Calculated properties

PBEsol on HSE06 geometries run on HfSiO4 [I41/amd], Si on Hf's site next to Ti on Hf's site, charge -1, spin 1/2, about Cs symmetry, nucleus: Si with 4 O at 1.63 to 1.65 Å, 3.12 Å from the atom with the most spin (remark: the isotropic part lacks core polarization) finished: ²⁹Si isotropic hf coupling (Axx + Ayy + Azz)/3 = -6.17 MHz, anisotropic HF interaction constant b for ²⁹Si (defined by A∥ = a + 2b) = -0.64 MHz
RPBE ΔSCF on r2SCAN+rVV10 geometries run on bare Ni(111), C atom (in CO; bonded to O, and to 3 Ni of the surface) of the adsorbed product of the step CoCp(CO)2 → Co(C5H5)(CO)* + CO*, coverage 1.20 per nm² (remark: not checked against measurements; the product may have lower forms) finished: C 1s CLS (ref. C bonded to O and Co in gaseous Co(C5H5)(CO)2, work function of the adsorbate-free surface added) = -2.41 eV
r2SCAN+rVV10 run on α-cristobalite SiO2(101) with 4.9 single silanols per nm², loss peak (mostly the antisymmetric C-H stretch of CH3 bonded to N; the lower in wavenumber of 2 such) in the infrared difference spectrum (after less before, reacting groups only, field normal to the surface, 20 cm-1 line width) of the step O-Hf(C5H5)(NMe2)(OH)* + H2O → O-Hf(C5H5)(OH)2* + HNMe2 (earlier: HfCp(NMe2)3 binds at O-H and loses NMe2 as HNMe2, then H2O replaces the grafted group's NMe2 with OH, releasing HNMe2), 1.6 nm² cell (remark: such values missed their lab check in r2SCAN+rVV10; the product may have lower forms) finished: harmonic frequency = 2991 cm-1
DD-PBE0 on HSE06 geometries run on h-BN, nearest-neighbor Be_{B}–Si_{B} pair, at the measured lattice, charge +1, spin 1/2, about C1 symmetry, nucleus: Be with 3 N at 1.55 to 1.58 Å, part of the defect, 1.58 Å from the atom with the most spin finished: A_iso(⁹Be) = 3.90 MHz, axial hyperfine constant (A∥ − a_iso)/2 of the ⁹Be nucleus = -1.05 MHz, ⁹Be quadrupole coupling constant = 2.38 MHz, net spin within the atom's Voronoi cell = 0.001 electrons
r²SCAN run on GaAs, nearest-neighbor O_{As}–V_{As} pair, overall spin moment 0 μB when the defect charge is +2, 1 μB when it is +1, metastable arrangement when it is +2 (remark: one charge is never the lowest (negative U); such energies were too low in their lab check) finished: vertical photoluminescence energy for electron capture at charge +2 = 0.39 eV, vertical hole photoionization energy of the defect in charge state +2 = 0.57 eV
PBEsol ΔSCF on r2SCAN geometries run on A-La2O3, nearest-neighbor F_{O}–Zr_{La} pair, charge 0, on the O site with 6 La at 2.73 Å, atom: F with 5 La at 2.62 to 2.91 Å, 6 O at 2.95 to 3.20 Å and 1 Zr at 3.34 Å, part of the defect (remark: such values missed their lab check, which had only other elements) finished: F 1s XPS chemical shift vs. F on the O site (q = +1) = -0.40 eV
harmonic transition-state theory on rev-vdW-DF2 run on dissociation of RuH2(PF3)4* into RuH2(PF3)3* and PF3* on the Al-terminated RuAl(100) slab precovered by C2H5 at 4.3 per nm², periodic surface cell of 1.61 square nanometres (remark: this method missed its lab check on clean surfaces' barriers; an adsorbed state may be short-lived; only a state on top of the layer, and a chemisorbed one may have been missed; the barrier may be too high, as the path starts above the reactants' lowest state; may be too fast, as any rise to the separated fragments isn't counted) finished: log10 of the forward rate constant in s⁻¹ at 200 °C = -2.8, log10 of the forward rate constant in s⁻¹ at 300 °C = -0.1, log10 of the forward rate constant in s⁻¹ at 400 °C = 1.7
PBEsol on HSE06 geometries run on bixbyite In2O3 [Ia-3], nearest-neighbor C_{O}–H_{i} pair, charge 0, spin 1/2, about C1 symmetry, nucleus: O with 4 In at 2.18 to 2.25 Å and 1 H at 2.19 Å, 2.83 Å from the atom with the most spin (remark: this charge is never the stable one) finished: isotropic hyperfine interaction with the oxygen-17 nucleus = -13.6 MHz, electron–nuclear dipolar coupling constant T for ¹⁷O (A∥ = A_iso + 2T) = -8.13 MHz, e²qQ/h for ¹⁷O = 1.01 MHz, net spin within the atom's Voronoi cell = 0.050 electrons
PW6B95-D3(BJ)//ωB97X-D3(BJ) run on the gas-phase protolysis GeH4 + CH3CH2OH → GeH3OCH2CH3 + H2 (remark: the same calculation in ωB97M-V missed its lab check on activation energies) finished: enthalpy barrier at 298 K with respect to the free reactants on the singlet potential energy surface = 174.4 kJ mol⁻¹
transition-state theory on RPBE with r2SCAN+rVV10's prefactor run on isolated Pt adatom on Au(111) under 3% biaxial compressive strain (remark: not checked against measurements; only a scale, as the barrier is under 3 kT) finished: hopping rate per path in the easiest direction at 100 °C = 1.7e+11 s⁻¹, hopping rate per path in the easiest direction at 250 °C = 3.4e+11 s⁻¹, hopping rate per path in the easiest direction at 400 °C = 5.1e+11 s⁻¹
harmonic transition-state theory on rev-vdW-DF2 run on the reaction Hf(NH3)Br4* → Hf(HBr)(NH2)Br3* on Hf/N-terminated HfN(100) (remark: this method missed its lab check on barriers) finished: log10 of the forward rate constant in s⁻¹ at 200 °C = -2.6, log10 of the forward rate constant in s⁻¹ at 300 °C = 0.1, log10 of the forward rate constant in s⁻¹ at 400 °C = 2.0, log10 kb(300 °C) in s⁻¹, backward reaction = 11.8
r2SCAN ΔSCF run on ordered Hf0.5Zr0.5O2 [Pc], Ag_{Hf} center, polar orthorhombic phase, Hf and Zr in alternate (001) planes, charge -1, atom: O with 2 Zr at 2.06 to 2.17 Å, 1 Hf at 2.09 Å and 1 Ag at 2.58 Å, 2.6 Å from the defect (remark: such values missed their lab check) finished: O 1s binding energy shift with respect to the corresponding site in the pristine bulk = -0.80 eV, O 1s BE shift referenced to the mean over O sites in the pristine host = -0.57 eV, initial-state contribution to the O 1s core-level shift relative to the same site in the perfect crystal = -0.71 eV, core-hole screening component of the oxygen 1s XPS chemical shift vs. the same crystallographic site in the defect-free crystal = -0.09 eV
B3LYP-D4/C-PCM with no outer waters run on [Pt(NH3)2(OH)4] dissolved in water, singlet octahedral complex finished: highest harmonic vibrational frequency = 3780 cm-1
CCSD(T)//ωB97X-D3(BJ) run on the gas-phase ion-pair formation e⁻ + Nb(vinyl)F4 → Nb(vinyl)F3⁺ (rearranged) + F⁻ + e⁻ (remark: not checked against measurements) finished: 0 K thermochemical limit for the reaction = 9.46 eV
LAK on r2SCAN geometries run on amorphous ternary oxide containing indium and gallium in a mole ratio of 2 to 1, Ga atom (bonded to 5 O; 2.91 Å from the defect) at interstitial H (charge +1; as a hydroxyl; nearest metals In at 2.5 Å, In at 2.7 Å, Ga at 2.7 Å, In at 2.7 Å and In at 2.9 Å) (remark: such values missed their lab check; a learned potential made the glass) finished: C_Q (e²qQ/h) of ⁷¹Ga = 15.1 MHz
PBEsol ΔSCF on HSE06 geometries run on SiO2/4H-SiC(1-100) interface, C atom (bonded to 3 Si at 1.78 to 1.79 Å; 3.4 Å from the defect's centre; 1.2 Å into the 4H-SiC from the interface) at interstitial C (charge -1; spin moment 1 μB; 1.2 Å into the amorphous SiO2 from the interface) in a stack (remark: atoms' shifts narrowly missed their lab check; one small model of the interface) finished: ΔEB^initial(C 1s) vs. the same atom without the defect = -3.26 eV, C 1s ΔBE, final-state part (with defect minus without, same atom) = -0.34 eV
PBEsol on HSE06 geometries run on baddeleyite-type HfO2, nearest-neighbor Si_{Hf}–Ti_{Hf} pair, charge -1, spin 1/2, about C1 symmetry, nucleus: Ti with 7 O at 2.01 to 2.33 Å and 1 Si at 2.83 Å, part of the defect and with the most spin finished: net spin within the atom's Voronoi cell = 0.827 electrons
HSE06 run on an O vacancy with added NH near the interface of amorphous La2O3 on amorphous SiO2, 0.5 Å into the amorphous La2O3 from interface 1 (remark: one site in one model; the glass itself may hold the carrier; the passivant doesn't stay bonded at the defect; includes a wider rearrangement of the stack; its depth differs with its charge; this method missed its lab check) finished: Et − Ev (0/-2), a-La2O3 = 4.13 eV
rev-vdW-DF2 run on bare GaN(10-10), band of the skeletal bend at N bonded to two C and two Ga (mixed with the skeletal bend at Ga bonded to four N; the lower in wavenumber of 2 such; one mode per cell) at the reacting site after the step Hf(NMe2)4 → Hf(NMe2)3* + NMe2*, 1.0 nm² cell (remark: not checked against measurements; the product may have lower forms) finished: out-of-plane IR intensity per cell = 0.0 km/mol
rev-vdW-DF2 run on bare Ru(0001) surface, band of the symmetric Ru-Si stretch of Si bonded to two C and three Ru (mixed with the motion of the slab's own bonds; one mode per cell) at the reacting site after the step SiMe3* → SiMe2* + Me* (earlier: SiMe3(NMe2) dissociates at its bond to NMe2), slab model with a cell area of 1.0 nm² (remark: the product may have lower forms) finished: average interatomic distance in the bonds that stretch = 2.411 Å
HSE06 run on α-Al2O3 [R-3c], Hf on Al's site next to a vacancy of Al, charge 0, spin 1, about C1 symmetry, nucleus: O with 3 Al at 1.88 to 1.95 Å, with the most spin finished: principal component of A(¹⁷O) with the smallest absolute value = 36.5 MHz, intermediate-magnitude principal value of the ¹⁷O hyperfine tensor = 36.6 MHz, principal component of A(¹⁷O) with the largest absolute value = -148 MHz, core spin-polarisation contribution to A_iso(¹⁷O) = 51.7 MHz
RPBE//rev-vdW-DF2 run on bond scission step Ni(CH2CHCH2)2* → Ni(CH2CHCH2)(CH2CHCH)* + H* on the Ni/Si-terminated (111) facet of NiSi at an initial coverage of 5.2 Cl* per nm², periodic surface cell of 1.16 square nanometres (remark: the barrier may be too high, as the path starts above the reactants' lowest state; the layer rearranges into a higher form than its reference, and a lower one may exist; the search may have missed a lower arrangement of the layer; it binds differently on the clean surface) finished: transition-state energy relative to that on the clean surface, both referenced to the gas phase = 2.44 eV
r²SCAN run on amorphous In-Ga-Zn oxide (In:Ga:Zn = 3:2:1), In atom (bonded to 5 O; 3.78 Å from the defect) at an O vacancy (charge 0; the missing O was bonded to 1 In and 2 Ga; nearest metals Ga at 1.5 Å, Ga at 1.7 Å, In at 2.7 Å, Ga at 3.3 Å and Zn at 3.6 Å) (remark: such values missed their lab check, which had only other elements; a learned potential made the glass; the sign means little, as η is near 1) finished: C_Q(¹¹⁵In) = -196 MHz, electric-field-gradient (EFG) asymmetry η = 0.94
HSE06 + one-dimensional multiphonon theory run on fluorite CaF2, V_{F} center, spin state with total moment 0 μB for defect charge +1 and 1 μB for defect charge 0 (remark: from an extrapolated curve; near or past the s-wave limit, so it only shows fast capture; such values missed their lab check badly, and real capture can be far faster) finished: direct multiphonon electron capture cross-section at 300 K, charge state +1 = 2.9e-12 cm², direct multiphonon electron capture cross-section at 150 K, charge state +1 = 6.7e-12 cm², direct multiphonon electron capture cross-section at 450 K, charge state +1 = 1.7e-12 cm², direct multiphonon rate coefficient for electron capture at T = 300 K into the defect with initial charge q = +1 = 4.5e-05 cm³/s, local Arrhenius activation energy of the electron-capture cross-section σn at about 300 K, trap charge +1 before capture = -0.03 eV